DFT results

Q: What does HSE06 give for the MgYPt2 (110) surface (P4/mmm, no. 123) (4.9 Å film) (remark: doubtful)?
A: The workfunction is 3.56 eV.

Task: estimate the r²SCAN result for the neutral point defect V_Ti (site 2 of 2) in ordered Zr0.5Ti1.5N (Amm2, no. 38) (24-atom cell, from the pure elements).
Answer: defect formation energy 4.07 eV